Calculated properties

crystal; space group; theory; result
La2Zr2BiSb (lanthanum zirconium bismuth antimonide); #42; PET-OMat-S (machine-learned potential); "shear modulus (Hill average) 29.75 GPa; Young's modulus (Hill average) 77.62 GPa; Poisson's ratio (Hill average) 0.305; longitudinal speed of sound in a polycrystal 3.735 km/s; transverse speed of sound in a polycrystal 1.980 km/s; elastic Debye temperature 214.8 K"
Mn3Fe9CoNi2 intermetallic; #8; MEAM (force field); "shear modulus (Hill average) 49.81 GPa; Young's modulus (Hill average) 136.2 GPa; highest zone-centre vibration of the computed cell 256.9 cm⁻¹; energy of mixing from MnFe3Ni and MnFe3Co in the R3m structure 0.180 meV/atom; Poisson's ratio (Hill average) 0.367; longitudinal speed of sound in a polycrystal 5.453 km/s"
Cu2CdSiS4; I-42m; PET-MAD-S 1.6 (machine-learned potential); "shear modulus (Hill average) 26.85 GPa; Young's modulus (Hill average) 72.01 GPa; elastic constant C11 101.3 GPa; elastic constant C12 69.43 GPa; elastic constant C13 63.29 GPa; elastic constant C33 87.77 GPa"
LiBaBiICl5; P1; SevenNet-l3i5 (machine-learned potential); "shear modulus (Hill average) 7.27 GPa; Young's modulus (Hill average) 19.48 GPa; highest zone-centre vibration of the computed cell 235.6 cm⁻¹; energy of mixing from LiBaBiCl6 and LiBaBiI6 in the P312 structure -0.501 meV/atom; Poisson's ratio (Hill average) 0.339; longitudinal speed of sound in a polycrystal 2.838 km/s"
Hf4TiVN4 (hafnium titanium vanadium nitride); #8; SevenNet-0 (machine-learned potential); "shear modulus (Hill average) 74.21 GPa; Young's modulus (Hill average) 198.4 GPa; highest zone-centre vibration of the computed cell 558.1 cm⁻¹; energy of mixing from Hf2TiN2 and Hf2VN2 in the C2/m structure 5.161 meV/atom; Poisson's ratio (Hill average) 0.337; longitudinal speed of sound in a polycrystal 5.209 km/s"
TiSi2C3; Imm2; DFT (PBEsol); "shear modulus (Hill average) 83.55 GPa; Young's modulus (Hill average) 220.0 GPa; Poisson's ratio (Hill average) 0.316; longitudinal speed of sound in a polycrystal 9.472 km/s; transverse speed of sound in a polycrystal 4.909 km/s"
Pt5Ag6; C2/m; EAM (force field); "shear modulus (Hill average) 49.67 GPa; Young's modulus (Hill average) 135.8 GPa; Poisson's ratio (Hill average) 0.367; longitudinal speed of sound in a polycrystal 3.862 km/s; transverse speed of sound in a polycrystal 1.768 km/s; elastic Debye temperature 238.3 K"
ordered Hf2.5Ti0.5Si2; #83; PET-MAD-S 1.6 (machine-learned potential); "shear modulus (Hill average) 94.50 GPa; Young's modulus (Hill average) 227.5 GPa; highest zone-centre vibration of the computed cell 416.1 cm⁻¹; energy of mixing from Hf3Si2 and Ti3Si2 in the P4/mbm structure -4.202 meV/atom; Poisson's ratio (Hill average) 0.204; longitudinal speed of sound in a polycrystal 5.046 km/s"
V2W5C2N5; P3m1; PET-MAD-S 1.6 (machine-learned potential); "shear modulus (Hill average) 174.9 GPa; Young's modulus (Hill average) 441.8 GPa; elastic constant C11 532.7 GPa; elastic constant C12 179.3 GPa; elastic constant C13 174.3 GPa; elastic constant C33 691.7 GPa"
Sc3ZrPd2 intermetallic; #123; PET-OMat-S (machine-learned potential); "shear modulus (Hill average) 35.13 GPa; Young's modulus (Hill average) 92.87 GPa; elastic constant C11 132.3 GPa; elastic constant C12 71.50 GPa; elastic constant C13 70.81 GPa; elastic constant C33 100.1 GPa"
In3Bi3TeSe5; #8; DFT (PBEsol); "shear modulus (Hill average) 12.59 GPa; Young's modulus (Hill average) 33.65 GPa; highest zone-centre vibration of the computed cell 136.9 cm⁻¹; energy of mixing from InBiTe2 and InBiSe2 in the R3m structure 7.329 meV/atom; Poisson's ratio (Hill average) 0.337; longitudinal speed of sound in a polycrystal 2.682 km/s"
In5Ga2N7 (indium gallium nitride); #119; GFN1-xTB (tight binding); "shear modulus (Hill average) 34.52 GPa; Young's modulus (Hill average) 90.93 GPa; elastic constant C11 132.5 GPa; elastic constant C12 50.03 GPa; elastic constant C13 66.29 GPa; elastic constant C33 115.8 GPa"